formula; system; method; Ta–N_LG distance (LG: leaving group) [Å]
the first intermediate in the aqueous cleavage of the Ta-N bond of TaO(OH)2-NHTaO(OH)2 (a cluster model of the oxidised surface of a nitride of Ta) by HO2⁻ (keeping its O-O bond); "3 further explicit waters, etchant at 1 mol/L, a path on which the metal first binds the new group; at this point: with the bond whole and a new group other than water on the metal"; B3LYP-D4/C-PCM; 2.241